Computed values

hcp Hf, (20-21) facet by r2SCAN+rVV10 → work function 3.94 eV; vs experiment: Hf (P63/mmc): work function 3.6 eV (Richardson value, thermionic emission)
HgCd4Te5 in R3m, #160 by r2SCAN+rVV10 → density 6.18 g/cm³, energy above competing phases 2 meV/atom, cohesive energy 2.30 eV/atom
NdMgGa in P-62m, #189 by r²SCAN → density 5.45 g/cm³, energy above competing phases -60 meV/atom, states at Fermi level 0.11 per eV per atom
Ag3PSe4 in Pmn2_1, #31 by HSE → calculated least direct gap 1.58 eV
corundum (Al2O3), N dopant on an O site by the study of a defect (r2SCAN, against HSE06's band edges) → defect's formation energy in mid-gap, under the growth that favours it 1.58 eV
cubic Li3Bi in Fm-3m, #225 by r2SCAN+rVV10 → energy of formation -0.62 eV/atom; vs experiment: formation enthalpy -224 kJ/mol (BiF3 type (D0_3), 298 K)
θ-CuAl2 by r²SCAN → mean energy of a set of vacancies 1.12 eV
LuBi17In6O36 in P1, #1, (110) facet by r²SCAN → surface energy 0.40 J/m2